Calculated properties

r2SCAN run on InP (F4̄3m), ordered alloy formed by replacing 1 out of every 8 In atoms with Cd, neutral In7CdP8 cell of symmetry F-43m, in tension along [111], other stresses relaxed finished: shortest In–P bond length at peak stress among bonds present in the unstrained crystal = 2.57 angstrom, d_max(In–P) at peak stress over pairs that are neighbors at zero strain = 3.00 angstrom, shortest Cd–P bond length at peak stress among bonds present in the unstrained crystal = 2.64 angstrom, d_max(Cd–P) at peak stress over pairs that are neighbors at zero strain = 2.80 angstrom